## amorphous InGaZnO4 cooled from the melt at 270 K/ps, Zn atom (bonded to 4 O; 3.92 Å from the defect) at an O vacancy (charge +2; the missing O was bonded to 1 In and 2 Ga; nearest metals Ga at 2.1 Å, In at 2.2 Å, Ga at 2.4 Å, Zn at 3.0 Å and Ga at 3.0 Å)
HSE06 on r2SCAN geometries results
remark: such values missed their lab check; a learned potential made the glass; includes a lasting rearrangement of the glass; the sign means little, as η is near 1
⁶⁷Zn C_Q: -23.3 MHz